First-principles data

According to r2SCAN, the (110) surface of Rh4CuAl5 (P4/mmm) (8.4 Å film) has a theoretical band gap of 0.00 eV. According to HSE06, a (0001)-oriented surface of Co-Ni-Al compound CoNi2Al4 (No. 166) (12.9 Å film) has a theoretical band gap of 0.00 eV. At the HSE12s level, a (100)-oriented surface of gadolinium gold silicide (GdAu2Si2) (No. 139) (6.3 Å film) shows a theoretical band gap of 0.00 eV. According to HSE06, Ge5SeS5 (No. 1) has a theoretical band gap of 0.00 eV. According to v2-sregTM, the Gd-Sn compound GdSn2 (No. 63) has a theoretical band gap of 0.00 eV. At the HSE06 level, Pb4SnSSe4 (No. 12) shows a theoretical band gap of 0.54 eV. According to HISS, the (10-10) surface of Y3Rh2Au3 (P-62m) (18.5 Å film) has a theoretical band gap of 0.00 eV. According to PBEsol, MgSnGeO3 (Cm) has a theoretical band gap of 1.79 eV. At the HISS level, a (101)-oriented surface of Pd-Ag-Sn compound PdAgSn4 (No. 123) (7.6 Å film) shows a theoretical band gap of 0.00 eV. According to PBEsol, the La3NTeSe (110) surface (No. 11) (11.4 Å film) has a theoretical band gap of 0.00 eV. According to vdW-DF2, tin lead selenide (Sn5Pb3Se8) (No. 8) has a theoretical band gap of 0.71 eV. At the PBEsol level, a (110)-oriented surface of RuB (ruthenium monoboride) (No. 109) (5.0 Å film) shows a theoretical band gap of 0.00 eV. According to HISS+SOC, the tetragonal double perovskite Cs2AgAuCl6 (100) surface (3.6 Å film) has a theoretical band gap of 3.21 eV. According to HSE06, CsK2OCl (No. 127) has a theoretical band gap of 1.85 eV. At the r2SCAN level, a (100)-oriented surface of NaIO3 (sodium iodate) (No. 62) (6.4 Å film) shows a theoretical band gap of 4.15 eV. According to HSE06, a (11-20) film of V2IrC (about 7 Å thick (on the ordered crystal's own axes)) has a theoretical band gap of 0.00 eV.